Simulation summary

We ran DFT-LDA on V2ZrS4Te2 (P-3m1) (on the lattice of Hf2ZrS4Te2) and found that its DOS within ~0.2 eV of EF is 0.717 states/eV per atom, its spin polarisation of the electronic states near the Fermi level is 83.33 % and its maximum atom-resolved spin moment is 1.257 μB.

When ordered Sc₀.₇₅In₀.₁₂₅Ga₀.₁₂₅N (C2) is calculated with r²SCAN, the E_form is -1.64 eV atom⁻¹.